First-principles data

According to r2SCAN+rVV10//rev-vdW-DF2, the reaction Ru(C6H6)(chd)* → Ru(C6H6)* + chd* on Ru/Si-terminated CsCl-type RuSi(110) (chd: 1,3-cyclohexadiene) (remark: this method puts whole depositions too far uphill) has a Δ_rE for separately adsorbed species of -2.25 eV.
At the rev-vdW-DF2//r2SCAN+rVV10 level, the reaction O-H* + B2H6 → O-B2H5* + H2 on a-Al₂O₃ with an OH site density of 7.2 sites/nm² (1.11 nm² cell) (remark: not checked against measurements; one patch of a glass that a learned potential made; the slab has a lower form) shows a reaction energy from the separated reactants to the separated products, with the surface annealed of -0.77 eV.
At the ωB97M-V//r2SCAN+rVV10 level, the etch step (*O)(*Si)(*SiH)SiH + H(g) → (*O)(*Si)SiH2 + *SiH• (H• breaking the Si-Si dimer bond; O inserted in one of its back bonds) on Si(100) 2×1 with both atoms of every dimer bearing one H (1.18 nm² cell) (remark: not checked against measurements) shows a ΔE_rxn (separated reactants → product) of -1.38 eV.
At the r2SCAN+rVV10 level, the reaction H* + H* → H2(g) (recombinative desorption) at two neighbouring atoms of a step's edge (Ge-H and Ge-H) on hydrogen-terminated Si(001)-2×1 surface with SB steps in the non-rebonded configuration (4.73 nm² cell) (remark: not checked against measurements; a state with two lone dangling bonds may have a lower, spin-polarized form; its electronic state is in doubt) shows a ΔE_rxn (separated products) of 1.74 eV.